DFT results

| Compound | System | Method | Remark | Result |
|---|---|---|---|---|
| interstitial O in a stack of amorphous HfO2 between TaN(001) electrodes with 4.8 more O per nm² | 1.9 Å from the electrode's outer plane at interface 2, 8.0×10¹³ per cm² | LAK | one site in one model; includes a wider rearrangement of the stack; not checked against measurements | E<sub>f</sub> at the electrode's E<sub>F</sub> (O<sub>2</sub> molecule reference) -2.89 eV |
| Al on Ru's site in a stack of amorphous Al2O3 between Ru(0001) electrodes | interface 1, electrode-side interfacial plane, coordination 1 O + 9 Ru, 10.5×10^13 cm^-2 | DFT-PBEsol | one site in one model; not checked against measurements | E<sub>form</sub> at the electrode's E<sub>F</sub>, chemical potentials from fcc Al and hcp Ru -1.80 eV |
| substitutional Cl at the O site in orthorhombic Hf<sub>0.5</sub>Zr<sub>0.5</sub>O<sub>2</sub> between TiN(111) electrodes with an excess of 5.6 O per nm² | (2 Hf, 1 Zr)-coordinated site in the orthorhombic Hf<sub>0.5</sub>Zr<sub>0.5</sub>O<sub>2</sub> film, 7.3 Å off the outer plane of electrode atoms at interface no. 1, 6.3×10¹³ defects per cm² | LAK | one site in one model; not checked against measurements | formation energy with E<sub>F</sub> at the electrode Fermi level, relative to Cl<sub>2</sub> and O<sub>2</sub> molecules 5.92 eV |
| interstitial F in a stack of monoclinic HfO2(010) between TiN(001) electrodes | 2.3 Å inside the electrode from interface 1, 9.4×10¹³ per cm² | DFT-PBEsol | one site in one model; the defect moves or rebonds away from this site; not checked against measurements | E<sub>f</sub> at the electrode's E<sub>F</sub> (F<sub>2</sub> molecule reference) 0.76 eV |
| Cl on O's site in a stack of monoclinic HfO<sub>2</sub>(001) between Ti<sub>3</sub>AlC(001) electrodes | 2.2 Å from the outermost atomic plane of the electrode at interface 1, coordinated by 2 Hf and 1 Ti, 7.5×10¹³ cm⁻² | hybrid DFT (HSE06) | one site in one model; the defect moves or rebonds away from this site; run without spin; not checked against measurements | formation energy with E<sub>F</sub> at the electrode Fermi level, relative to Cl<sub>2</sub> and O<sub>2</sub> molecules 4.22 eV |
| La_Al in the TaN(001)/a-Al<sub>2</sub>O<sub>3</sub>/TaN(001) stack with 4.8 excess O per nm² | 2.6 Å from the electrode's outer plane at interface 1, at a site bonded to 4 O, 8.0×10¹³ per cm² | DFT (r2SCAN) | one site in one model; includes a wider rearrangement of the stack; not checked against measurements | formation energy at the electrode's Fermi level (against double hcp La and fcc Al) -1.08 eV |
| La-for-Hf substitution in a metal-insulator-metal structure of monoclinic HfO<sub>2</sub>(010) with W(110) contacts and 5.6 nm⁻² of excess O | 2.7 Å from the electrode's outer plane at interface 1, at a site bonded to 6 O, 9.4×10¹³ per cm² | DFT-PBEsol | one site in one model; not checked against measurements | formation energy for an electron chemical potential equal to the electrode Fermi level, using double-hcp La and hcp Hf as elemental references 0.41 eV |
| Cl on O's site in a stack of amorphous HfO<sub>2</sub> between Ru(0001) electrodes | 1.9 Å from the outermost atomic plane of the electrode at interface 1, coordinated by 3 Hf and 1 Ru, 10.5×10¹³ cm⁻² | DFT (r2SCAN) | one site in one model; includes another atom's leaving its site; includes a wider rearrangement of the stack; not checked against measurements | formation energy with E<sub>F</sub> at the electrode Fermi level, relative to Cl<sub>2</sub> and O<sub>2</sub> molecules 2.69 eV |